First-principles data

Ac2O3 in P-3m1, trigonal, at 16 GPa
functional: PBEsol
calculated smallest valence-to-conduction band gap at the same k-point: 3.729 eV

Ba2RhNbO6 in Fm-3m, cubic
functional: HSE06
calculated smallest valence-to-conduction band gap at the same k-point: 2.675 eV

NaCaHgSb in F-43m
functional: mTASK
calculated smallest valence-to-conduction band gap at the same k-point: 1.547 eV

ordered In0.75Al0.25As in P3m1, trigonal, -0.75% biaxial strain in the (0001) plane
functional: r²SCAN
calculated smallest valence-to-conduction band gap at the same k-point: 0.562 eV

NaAl2S3I in Cm, monoclinic
functional: HSE06
calculated smallest valence-to-conduction band gap at the same k-point: 3.472 eV

Pb3Hg3S4Se2 in P3m1
functional: B3PW91
calculated smallest valence-to-conduction band gap at the same k-point: 1.214 eV

ZnN6 in P21/c, -1% biaxial strain in the (001) plane
functional: rVV10
calculated smallest valence-to-conduction band gap at the same k-point: 3.655 eV

ScGaAl2N4 in Pm
functional: MGGAC
calculated smallest valence-to-conduction band gap at the same k-point: 3.938 eV

Rb2Ca2SbBi in P4mm, tetragonal, -3% uniaxial strain along [100]
functional: HSE06
calculated smallest valence-to-conduction band gap at the same k-point: 1.796 eV

TiPtS3Se in P3m1, trigonal, -1.6% biaxial strain in the (0001) plane
functional: HISS+SOC
calculated smallest valence-to-conduction band gap at the same k-point: 1.207 eV

NaAgS in F-43m
functional: HSE06
calculated smallest valence-to-conduction band gap at the same k-point: 1.391 eV

ordered Sc0.5In0.5N in P4/nmm, tetragonal
functional: LMBJ
calculated smallest valence-to-conduction band gap at the same k-point: 1.650 eV